At the PBEsol on HSE06 geometries level, a H interstitial neighboring Ge at a substitutional site in Si (charge 0, spin 1/2, about C3v symmetry, nucleus: Si with 4 Si at 2.34 to 2.36 Å, 5.66 Å from the atom with the most spin, mean of 3 alike) (remark: this charge is never the stable one; probably depends on the cell's size) shows a site spin magnetisation (Voronoi-cell integration) of 0.012 electrons.
At the hybrid DFT (HSE06) level, O-site S in monoclinic HfO$_{2}$ in P2$_{1}$/c (charge +1, spin 1/2, on the O site with 3 Hf at a mean 2.08 Å, about C1 symmetry, nucleus: Hf with 6 O at 2.06 to 2.17 Å and 1 S at 2.44 Å, 2.44 Å from the atom with the most spin) (remark: this charge is never the stable one) shows a site spin magnetisation (Voronoi-cell integration) of -0.002 electrons, a p-orbital spin population in the atom's PAW sphere of -0.001 electrons and a d-orbital spin population in the atom's PAW sphere of -0.003 electrons.
At the r²SCAN on HSE06 geometries level, the N vacancy neighboring Si-site Ge in β-Si$_{3}$N$_{4}$ in P6$_{3}$/m (charge 0, spin 1/2, on the N site with 3 Si at a mean 1.73 Å, about Cs symmetry, nucleus: Si with 3 N at 1.72 to 1.74 Å, with the most spin) shows a site spin magnetisation (Voronoi-cell integration) of 0.314 electrons.
At the hybrid DFT (HSE06) level, the Si vacancy neighboring C-site O in 3C-SiC in F$\bar{4}$3m (3C polytype, charge 0, spin 1, about C3v symmetry, nucleus: Si with 4 C at 1.88 to 1.89 Å, 4.66 Å from the atom with the most spin, mean of 6 alike) shows a site spin magnetisation (Voronoi-cell integration) of 0.004 electrons, a p-orbital spin population in the atom's PAW sphere of 0.002 electrons and a d-orbital spin population in the atom's PAW sphere of 0.001 electrons.